Simulation summary

Q: What does TPSS give for a (100) slab of Al2InN3 in Imm2, no. 44 (t_film = 9.6 Å)?
A: The E_vac − E_CBM is 3.79 eV.

Task: estimate the DFT-PBEsol result for Sn4Ag6Ca3Si2 in C2/m, no. 12.
Answer: volume 22.1 A^3/atom

Q: What does DFT-HSE06 give for Li substituting for Ga in ZrAuGa2 in P4/mmm (1 in 16) (remark: doubtful)?
A: The substitutional energy is 0.32 eV.

Q: What does DFT-r2SCAN give for Na5HCl4 in I4/mmm?
A: The effective mass of electrons is 0.42 m_0.

Q: What does DFT-r2SCAN give for substitutional Pd on the Co site (Pd_{Co}) (next to 8 Co and 4 Fe) in Ni2Co2Fe in I4mm, no. 107 (1 of 18 replaced)?
A: The lattice parameter a is 2.486 Å, the cell parameter along the c axis is 17.74 Å, the mean dopant–neighbour distance over the 12 closest atoms is 2.549 Å and the relative change in mean atomic volume is 1.034 %.

Task: estimate the DFT-PBEsol result for substitutional Pd on the Ni site (Pd_{Ni}) in AlAuNiZr in P-6m2, no. 187 (1 of 8 replaced).
Answer: electronic density of states near the Fermi level (within about 0.4 eV) 0.473 states/eV per atom

Q: What does DFT-PBEsol give for the (101) surface of SrRhGa in P4/nmm (7.5 Å film)?
A: The E_vac − EF is 3.58 eV.

Q: What does rev-vdW-DF2 give for the (10-10) surface of Ti2C in P-3m1 (10.5 Å film) (remark: doubtful: it includes the strain energy of another functional's geometry)?
A: The E_surf is 2.72 J m⁻².

Task: estimate the r2SCAN+SOC result for a neutral S vacancy (site 4 of 7) in Nb3MoS7Se in R3m (36-atom cell, from the pure elements) (remark: doubtful: it includes the strain energy of another functional's geometry).
Answer: ΔEf 2.25 eV

Task: estimate the DFT-PBEsol result for a (100) slab of CuCeOTe in P4/nmm, no. 129 (t_film = 4.0 Å).
Answer: E_vac − EF 3.36 eV

Q: What does HSE12 give for a sheet of RuI3 (remark: doubtful)?
A: The E_vac − E_CBM is 4.76 eV.

Q: What does DFT-r2SCAN give for a (0001) slab of corundum-type In2O3 (t_film = 9.7 Å)?
A: The E_vac − E_VBM is 6.55 eV.
Measurements on In2O3 (Ia-3) find an ionisation energy of 8.15 eV.